* tetragonal Cu3YBa2O6: DFT-r2SCAN net moment 0.00 μB per atom
* PrAsO4 (space group I41/a, #88): DFT-r2SCAN energy of formation -2.56 eV per atom
* HgCsBr3 (space group P63/mmc, #194): DFT-r2SCAN density 5.28 g/cm³, energy above competing phases 24 meV/atom, cohesive energy 2.20 eV/atom
* MnTlCl3 (space group P4/mbm, #127): r2SCAN+U energy of formation -1.47 eV per atom